DFT results

| crystal | symmetry | case | theory | remark | result |
|---|---|---|---|---|---|
| tetragonal Ta-V-Pt compound Ta₅VPt₂ | P-4m2 | alternating spin-up and spin-down (100) planes | r2SCAN | - | near-Fermi-level density of states (DOS, window half-width ≈ 0.4 eV) 0.886 states/eV per atom; largest local magnetic moment (spin contribution) 1.046 Bohr magnetons |
| orthorhombic perovskite CaVO₃ | - | - | PBEsol | - | near-Fermi-level density of states (DOS, window half-width ≈ 0.4 eV) 0.391 states/eV per atom; shear modulus (VRH average) 108.4 GPa; modulus of elasticity (Hill average) 275.7 GPa; polycrystalline Poisson's ratio ν (Hill average) 0.272; v_L (polycrystal) 8.848 km/s; S-wave velocity of the polycrystalline material 4.951 km/s |
| orthorhombic Hf1 S2 Sn1 Te2 | Imma | (001) biaxial strain, ε = -2.4% | rev-vdW-DF2 | - | near-Fermi-level density of states (DOS, window half-width ≈ 0.4 eV) 0.349 states/eV per atom; elastic strain energy 5.920 meV/atom; ⟨σ_∥⟩ (tension positive) -1.478 GPa |
| hexagonal Pd-In-Sn compound Pd₃InSn₂ | P-6m2 | - | PBEsol | - | near-Fermi-level density of states (DOS, window half-width ≈ 0.4 eV) 0.509 states/eV per atom |
| monoclinic W-Ru-Cu-Ni compound W₂Ru₂Cu₃Ni | Cm | - | HSE06 | - | near-Fermi-level density of states (DOS, window half-width ≈ 0.4 eV) 0.511 states/eV per atom |
| monoclinic Pt3 Se7 Ta1 Te1 | Pm | - | HISS | - | near-Fermi-level density of states (DOS, window half-width ≈ 0.4 eV) 0.310 states/eV per atom |
| tetragonal Ir-Au-Cd-In compound IrAuCd₂In₂ | P4/mmm | - | HSE06 | - | near-Fermi-level density of states (DOS, window half-width ≈ 0.4 eV) 0.389 states/eV per atom |
| Cu2WS5 | C2/m | - | optB88-vdW | - | near-Fermi-level density of states (DOS, window half-width ≈ 0.4 eV) 0.459 states/eV per atom |
| Lu2Br5 | P21/m | +3% uniaxial strain along [010] | HISS | doubtful: the average over energy may be far from the value at the Fermi level itself, and can even change the other way | near-Fermi-level density of states (DOS, window half-width ≈ 0.4 eV) 0.357 states/eV per atom |
| orthorhombic Sc-Hf-Ta-Co compound Sc₃Hf₂TaCo₆ | Cmmm | cell parameters taken from Sc₃Hf₂TaIr₆ | r2SCAN+rVV10 | - | near-Fermi-level density of states (DOS, window half-width ≈ 0.4 eV) 0.441 states/eV per atom; DOS spin polarization near E_F 46.35 %; largest local magnetic moment (spin contribution) 1.368 Bohr magnetons |
| LuMn4Cu3O12 | Im-3 | on the lattice of LuV4Cu3O12 | PBEsol | - | near-Fermi-level density of states (DOS, window half-width ≈ 0.4 eV) 0.298 states/eV per atom; DOS spin polarization near E_F 37.51 %; largest local magnetic moment (spin contribution) 2.515 Bohr magnetons |
| orthorhombic V-Cr-Rh compound V₂CrRh₅ | Amm2 | ordering with Amm2 symmetry, 50% of pairs unlike | r2SCAN | - | near-Fermi-level density of states (DOS, window half-width ≈ 0.4 eV) 0.972 states/eV per atom; total energy with respect to the Amm2 configuration with 100% unlike-atom pairs 93.27 meV/atom |
| orthorhombic Mn-Cr-Al compound MnCr₆Al₆ | Immm | - | SCAN | - | near-Fermi-level density of states (DOS, window half-width ≈ 0.4 eV) 0.650 states/eV per atom; largest local magnetic moment (spin contribution) 3.824 Bohr magnetons |
| rhombohedral Ga6 S2 Se3 | R-3m | - | PBEsol | - | near-Fermi-level density of states (DOS, window half-width ≈ 0.4 eV) 0.332 states/eV per atom |
| NpPd2Si2 | I4/mmm | - | HISS | - | near-Fermi-level density of states (DOS, window half-width ≈ 0.4 eV) 0.442 states/eV per atom; largest local magnetic moment (spin contribution) 3.119 Bohr magnetons |
| Pd4Pt4Si3Ge | I4mm | - | PBEsol | - | near-Fermi-level density of states (DOS, window half-width ≈ 0.4 eV) 0.217 states/eV per atom |
| triclinic Cr4 P7 Sb1 | P1 | under 20 GPa pressure | PBEsol | - | near-Fermi-level density of states (DOS, window half-width ≈ 0.4 eV) 0.343 states/eV per atom |
| FeCo15Ni4 | P4/mmm | at 7.5 GPa | vdW-DF2 | - | near-Fermi-level density of states (DOS, window half-width ≈ 0.4 eV) 1.039 states/eV per atom; DOS spin polarization near E_F -65.46 %; largest local magnetic moment (spin contribution) 2.505 Bohr magnetons |
| trigonal palladium gold telluride Pd₂AuTe₆ | P-31m | ordering with P-31m symmetry, 33% of pairs unlike | WC | - | near-Fermi-level density of states (DOS, window half-width ≈ 0.4 eV) 0.532 states/eV per atom |
| tetragonal Al4 La2 N1 O1 Si4 | P4/mmm | cell parameters taken from La₂Rh₄Si₄ON | r2SCAN | - | near-Fermi-level density of states (DOS, window half-width ≈ 0.4 eV) 0.507 states/eV per atom |
| trigonal C5 Mo1 Si2 Ta2 | P3m1 | ordering with P3m1 symmetry, 36% of pairs unlike | HSE06 | - | near-Fermi-level density of states (DOS, window half-width ≈ 0.4 eV) 0.304 states/eV per atom |
| orthorhombic Fe-Al-Sn compound Fe₁₄AlSn | Cmmm | - | r2SCAN | - | near-Fermi-level density of states (DOS, window half-width ≈ 0.4 eV) 0.640 states/eV per atom; DOS spin polarization near E_F -46.31 %; largest local magnetic moment (spin contribution) 2.908 Bohr magnetons |
| trigonal Al1 In2 N2 P1 | P3m1 | - | PBEsol | - | near-Fermi-level density of states (DOS, window half-width ≈ 0.4 eV) 0.069 states/eV per atom |
| CoNi5Si6 | Pmm2 | - | PBEsol | - | near-Fermi-level density of states (DOS, window half-width ≈ 0.4 eV) 0.284 states/eV per atom |
| trigonal C1 Ge5 Si10 | P3m1 | (0001) biaxial strain, ε = +2% | LAK | - | near-Fermi-level density of states (DOS, window half-width ≈ 0.4 eV) 0.040 states/eV per atom |
| rhombohedral Ti-Ni compound Ti₇Ni₆ | R-3m | - | optPBE-vdW | - | near-Fermi-level density of states (DOS, window half-width ≈ 0.4 eV) 1.273 states/eV per atom |
| FeGa4Al | I4/mcm | +3% uniaxial strain along [110], other dimensions held | r2SCAN | - | near-Fermi-level density of states (DOS, window half-width ≈ 0.4 eV) 0.394 states/eV per atom; DOS spin polarization near E_F -34.60 %; largest local magnetic moment (spin contribution) 1.668 Bohr magnetons |
| trigonal Hf1 Se5 Te5 Zr4 | P3m1 | uniaxially strained by -1.5% along [1-100] | r2SCAN+rVV10 | - | near-Fermi-level density of states (DOS, window half-width ≈ 0.4 eV) 0.224 states/eV per atom; elastic strain energy 1.755 meV/atom; uniaxial tensile stress (negative in compression) -1.221 GPa |
| rhombohedral Ga | R-3m | - | LDA | - | near-Fermi-level density of states (DOS, window half-width ≈ 0.4 eV) 0.279 states/eV per atom |
| orthorhombic Hf-Ti-Pd compound HfTiPd₄ | Pmma | - | PBEsol | doubtful: the cells may differ in a second way, such as a distortion that only some of them made, so their differences needn't come from the stated change | near-Fermi-level density of states (DOS, window half-width ≈ 0.4 eV) 0.578 states/eV per atom; energy relative to the Cmmm ordering -6.526 meV/atom |
| cubic iridium oxide IrO₂ | Pa-3 | - | vdW-DF-cx | - | near-Fermi-level density of states (DOS, window half-width ≈ 0.4 eV) 0.619 states/eV per atom |
| tetragonal palladium indium mercury selenide Pd₁₀InHgSe₂ | I4/mmm | - | MS2 | - | near-Fermi-level density of states (DOS, window half-width ≈ 0.4 eV) 0.353 states/eV per atom |